Simulation summary

Q: What does HSE06 give for Cd₅HgS₃Te₃ in Cm, no. 8 (+1.6% biaxial strain parallel to (001))?
A: The volume per atom is 30.6 Å3/atom.

Q: What does r2SCAN give for V₄Zn₄Co in I4/mmm, no. 139?
A: The volume per atom is 13.1 Å3/atom.

Q: What does r2SCAN give for ordered RuAsTe₀.₅Se₀.₅ in P1̄, no. 2?
A: The volume per atom is 18.9 Å3/atom.

Task: estimate the LDA result for FePS in P2₁/c, no. 14.
Answer: volume per atom 12.5 Å3/atom

Q: What does PBEsol give for Si₅Se₆ in C2/m, no. 12?
A: The volume per atom is 19.9 Å3/atom.

Q: What does r²SCAN+D3(BJ) give for C6H5BrN2 in P-1?
A: The volume per atom is 12.1 Å3/atom.

Q: What does PBEsol give for rubidium hexafluororuthenate(V) (RbRuF₆) in R3̄m, no. 166?
A: The volume per atom is 16.4 Å3/atom.

Q: What does MACE-MPA-0+D3(BJ) (machine-learned potential) give for ordered CuInS₁.₅Te₀.₅ in C2, no. 5 (at 4 GPa)?
A: The volume per atom is 21.8 Å3/atom.

Task: estimate the PBEsol result for ordered Mg₀.₅Cd₀.₅B₂ in Fmmm, no. 69.
Answer: volume per atom 10.1 Å3/atom

Task: estimate the PET-MAD-S 1.6 (machine-learned potential) result for Cd5ZnSSe5 in P3m1.
Answer: volume per atom 27.2 Å3/atom

Q: What does PBEsol give for ordered Hf₀.₇₅Ti₀.₂₅P in P3̄m1, no. 164?
A: The volume per atom is 16.9 Å3/atom.

Q: What does HSE06 give for Mo₂AuSe₄ in Fd3̄m, no. 227 (remark: not the ground state)?
A: The volume per atom is 23.0 Å3/atom.

Q: What does MACE-MPA-0+D3(BJ) (machine-learned potential) give for ordered Sr₀.₅Ca₀.₅P₂O₄ in Cm, no. 8?
A: The volume per atom is 16.1 Å3/atom.

Task: estimate the PET-OMAD-S (machine-learned potential) result for Li3AsO4 in P-43n (+1.5% biaxial strain in the (001) plane).
Answer: volume per atom 10.5 Å3/atom

Q: What does r2SCAN give for ordered Cd₀.₅Zn₀.₅Se₀.₇₅Te₀.₂₅ in C2, no. 5 (-0.5% biaxial strain parallel to (001))?
A: The volume per atom is 26.9 Å3/atom.

Task: estimate the MACE-MPA-0 (machine-learned potential) result for AuCuO in Cmcm, no. 63 (remark: doubtful: it relaxed to a cell whose proportions differ from the given one's by over 8%).
Answer: volume per atom 16.0 Å3/atom